Simulation summary

C15 LaRu2 | DFT-PBE | site-resolved spin magnetic moment of La 0.00 Bohr magnetons | site-resolved spin magnetic moment of Ru 0.00 Bohr magnetons